Calculated properties

| compound | symmetry | system | method | remark | near-Fermi-level density of states (DOS, window half-width ≈ 0.2 eV) [states/eV per atom] |
|---|---|---|---|---|---|
| CoAgCu2Al6 | P3m1 | (11-20) surface, 4.1 Å film | PBEsol | doubtful | 0.552 |